DFT results

Ta4NbMoC3 (P3m1), neutral Ta vacancy (site 1 of 4), 36-atom cell by r2SCAN meta-GGA → DOS near EF (about ±0.4 eV) 0.359 states/eV per atom
MgSe (Pmmn), point defect S_Se (site 2 of 2), dopant: S, 4.17% by HSE06 hybrid DFT → lattice parameter a 4.219 Å, b-axis lattice constant 12.96 Å, unit-cell parameter c 6.203 Å, average bond length at the dopant site (4 nearest neighbors) 2.477 Å, relative variation of the volume per atom -0.525 %
Bi3PS3 (P21/m), neutral point defect V_Bi (next to 3 P and 3 S), 28 atoms per supercell, pure elements as reference by PET-OMat-S (machine-learned potential) → ΔEf 2.9 eV
SrIn2I4 (C2/m), (100) surface, 6.1 Å film by mBEEF → theoretical band-gap energy 2.8 eV
LaTlSSe (11-20) surface (R3m), 6.4 Å thick film by DFT (PBEsol) → surface energy 0.7 J/m2
MgCo2BiO6 (R3), neutral point defect Co_Mg, 40 atoms/cell by r2SCAN meta-GGA (remark: doubtful) → DOS near EF (about ±0.4 eV) 0.263 states/eV per atom, spin polarization ratio near the Fermi energy -3.99 %, cell spin magnetic moment 6.748 μB
Fe3Co3Ni (Fmm2) by PBEsol+DMFT → largest long-lived d-shell local moment in the paramagnetic state 2.082 μB, largest instantaneous d-shell magnetic moment 2.526 μB
BaMgBiH (P3m1), (11-20) surface, 7.2 Å film by HSE06 hybrid DFT → theoretical band-gap energy 1.9 eV